{"compound": "PtPbBiO6", "space_group": "No. 149", "system": "-1.2% biaxial strain in the (0001) plane", "method": "r2SCAN+rVV10", "electronic DOS in a window of about ±0.2 eV centered on the Fermi energy [states/eV per atom]": 0.303}
{"compound": "Hf2MoFe", "space_group": "No. 225", "method": "HSEsol", "ν (Hill average)": 0.335, "polycrystalline longitudinal sound velocity [km/s]": 4.511, "vt (polycrystal) [km/s]": 2.247, "θD^el [K]": 296.1}